Simulation summary

| Compound | Space group | Case | Method | Ead (intact N2, r2SCAN) [eV] |
|---|---|---|---|---|
| YMg4Ga2 | P42/mnm | (211) surface | r²SCAN | -0.87 |
| Fe3GaAl2 | P4/mmm | (110) surface | r²SCAN | -0.32 |
| YGe2 | Cmmm | (010) surface | r²SCAN | -0.22 |
| (-111)-oriented Ni7RhGe8 surface | P-1 | - | r²SCAN | -0.59 |